Calculated properties

HSE06@PBE predicts that CdCl2-type cadmium bromide (biaxially strained by -1.2% in the (0001) plane) has a calculated minimum direct band gap of 3.994 eV. When unstrained CdBr2 (R-3m) is measured, the band gap is 4.47 eV.
HSE06 gives In$_3$P$_2$Sb (I-4m2, #119) a calculated minimum direct band gap of 0.689 eV.